Computed values

| Compound | Symmetry | System | Functional | Remark | Result | measured |
|---|---|---|---|---|---|---|
| KNaTiO3 | C2/c | +1.5% uniaxial strain along [010] | DFT (PBEsol) | doubtful | direction-averaged hole mass mh (harmonic mean) 2.401 m_e | - |
| Sr2H2ClBr | P4mm | at 4 GPa | DFT (PBEsol) | - | atomic volume 18.3 A^3/atom | - |
| Sr2Zn4TlIn | R-3m | on the lattice of Sr2Hg4TlIn | DFT (PBEsol) | - | average nearest-neighbor distance 3.206 Å; average distance from the Zn site to its first coordination shell 3.368 Å | - |
| niccolite (nickel monoarsenide) | - | -2% biaxial strain in the (0001) plane | DFT (PBEsol) | - | unit-cell parameter a 3.529 Å; unit cell dimension c 5.053 Å; ρ 8.145 g/cm³; average nearest-neighbor distance 2.397 Å; d_min(As–first shell) 2.397 Å; d_max from As to its first coordination shell 2.397 Å | unstrained NiAs (NiAs type, P63/mmc): a = 3.62, c = 5.04 Å; unstrained NiAs (hexagonal, P63/mmc): density = 7.77 g/cm³ (298 K) |
| TaMo7 | C2/m | at 16 GPa | TPSS | - | electronic DOS in a window of about ±0.2 eV centered on the Fermi energy 0.529 states/eV per atom | - |
| CdPO3 | R3 | +1.2% uniaxial strain along [0001] | PBE0@PBE | - | theoretical band gap 3.01 eV | - |
| ScInAl2O6 | P-3m1 | -1% uniaxial strain along [11-20] | SevenNet-0 (machine-learned potential) | - | strain-induced change in total energy 0.653 meV/atom; stress along the uniaxial loading direction (positive for tension) -1.919 GPa | - |
| GaN (gallium(III) nitride) | - | +0.75% biaxial strain in the (0001) plane | DFT (PBEsol) | - | theoretical direct gap Eg,dir 1.841 eV | unstrained GaN (2H, P63mc): band gap = 3.4 eV |
| SnSi3C2Ge2 | Pm | -1.6% biaxial strain in the (010) plane | DFT (r2SCAN) | - | electronic DOS in a window of about ±0.2 eV centered on the Fermi energy 0.029 states/eV per atom; strain-induced change in total energy 7.908 meV/atom; average in-plane stress (tensile positive) -4.788 GPa | - |
| rocksalt niobium(IV) carbide | - | - | DFT (PBEsol) | - | electronic DOS in a window of about ±0.2 eV centered on the Fermi energy 0.361 states/eV per atom; average band velocity magnitude at EF 8.205 10⁵ m/s; G_VRH 213.7 GPa; Hill-averaged Young's modulus 524.9 GPa; elastic tensor component C11 718.8 GPa; elastic tensor component C12 123.3 GPa | shear modulus = 182 GPa, Young's modulus = 580 GPa, C11 = 620 GPa (rock salt, single crystal), C12 = 200 GPa (rock salt, single crystal) |
| BiSb (bismuth antimonide) | R3m | - | WC | doubtful: it includes the strain energy of another functional's geometry | heat of formation 0.01 eV per atom | - |
| WPt2Te6 | C2/m | - | r2SCAN+rVV10 | - | electronic DOS in a window of about ±0.2 eV centered on the Fermi energy 0.609 states/eV per atom | - |